Computed values

Task: estimate the HISS result for the Li_Zn–Li_Zn center in monoclinic InGaZnO₄ [P2/m] (ordered cations, spin moment of 1 μB in the +1 charge state and 0 μB in the 0 charge state) (remark: this method missed its lab check).
Answer: ε(+/0) − Ev 0.98 eV and Ec − ε(+/0) 3.07 eV

Q: What does r²SCAN with half a core hole give for an O atom (neighbours Ga at 1.84 Å (which has 4 O), Ga at 1.85 Å (4 O), Zn at 1.93 Å (4 O); 3.76 Å from the defect) at an O vacancy (charge +2; the missing O was bonded to 2 Ga and 1 Zn; nearest metals Ga at 1.9 Å, Zn at 2.0 Å, Ga at 2.7 Å, Ga at 3.3 Å and Zn at 3.4 Å) in a-GaZnO (Ga:Zn = 1:1) (remark: such values missed their lab check; a learned potential made the glass)?
A: The O K-edge onset energy relative to that of the same atom in the defect-free cell is -0.20 eV and the change in oxygen K-edge X-ray absorption centroid energy from that of the same atom without the defect is 0.50 eV.

Q: What does r²SCAN give for 4H-SiC (P63mc) with In on 0.781% of the C sites (3.8×10²⁰ cm⁻³) (periodic array of neutral dopants, site beside 4 Si (hexagonal), at the undoped r2SCAN lattice, site symmetry 3m, no spin-orbit coupling) (remark: not checked against measurements; another form is close in energy, and other methods may prefer it)?
A: The normalized valence-band group velocity (to the undoped band), corrected for dopant-superlattice folding, at the one-hole-per-dopant level is 0.97, the Bloch spectral weight retained by the unfolded valence band at the level corresponding to one hole per dopant is 84 %, the valence-band weight on In at the depth one hole per dopant would empty the band to is 0.2 % and the fraction of undoped valence-band states on the atom that the dopant replaces, at EF for one hole per dopant is 0.6 %.

Task: estimate the PBEsol ΔSCF on r²SCAN+rVV10 geometries result for a surface Ti atom (bonded to 5 O, and to F of the adsorbate; 0.7 Å below the adsorbate-free surface's top heavy atom; one of 2 alike) beside intact adsorbed SiF4 on clean anatase TiO₂(101) (at a coverage of 0.86/nm²) (remark: its lab check passed, but had no case like this; its calibration, in a metal, may not carry over; at best metastable, as a reacted form is lower; less sure for a transition metal in a compound).
Answer: Ti 2p3/2 core-level binding energy (CLBE, from the surface's pre-adsorption vacuum level, aligned to one measured peak) 463.02 eV

Task: estimate the DD-PBE0 on HSE06 geometries result for Au on Si's site next to interstitial Fe in diamond cubic Si [Fd-3m] (charge 0, spin 3/2, about Cs symmetry, nucleus: Si with 4 Si at 2.35 to 2.41 Å and 1 Fe at 2.64 Å, 2.64 Å from the atom with the most spin).
Answer: Voronoi spin population of the atom 0.013 electrons

Q: What does RPBE ΔSCF on r²SCAN+rVV10 geometries give for a surface Rh atom (bonded to 9 Rh, and to Cl and W of the adsorbate; 0.2 Å above the adsorbate-free surface's top heavy atom; one of 2 alike) beside intact adsorbed WCl5 on bare Rh(111) (coverage 1.01 per nm²) (remark: its lab check passed, but had no case like this; includes a rearrangement of the slab; may be in another magnetic state; at best metastable, as a reacted form is lower)?
A: The Rh 3d5/2 core-level binding energy relative to EF (calibrated against one experimental peak) is 307.00 eV and the Rh 3d5/2 BE shift from the substrate signal is -0.21 eV.

Task: estimate the PBEsol on HSE06 geometries result for vanadium (V, which isn't a vacancy) on Al's site in wurtzite AlN [P63mc] (charge +1, spin 1/2, about Cs symmetry, nucleus: N with 1 V at 1.87 Å and 3 Al at 1.92 to 1.96 Å, 1.87 Å from the atom with the most spin) (remark: not a gapped ground state in this method; sensitive to the k-mesh).
Answer: ¹⁴N isotropic hyperfine coupling constant -3.63 MHz, dipolar hyperfine coupling T of ¹⁴N (A∥ = A_iso + 2T) 0.46 MHz, ¹⁴N quadrupole coupling constant e²qQ/h 0.20 MHz and Voronoi spin population of the atom 0.002 electrons

Q: What does HSE give for As on C's site next to interstitial H in C [Fd-3m] (net spin 0 μB at charge +2 and 1 μB at charge +1) (remark: the pair isn't bound at some charges; such energies were too low in their lab check)?
A: The vertical emission energy for recombination of a conduction band electron with the defect in charge state +2 is 2.25 eV, the vertical photoionisation energy for electron release from charge state +1 is 5.09 eV, the vertical luminescence energy for valence-band hole capture, initial defect charge +1 is 0.20 eV and the vertical optical ionization energy, hole to the valence band, initial charge state +2 is 3.05 eV.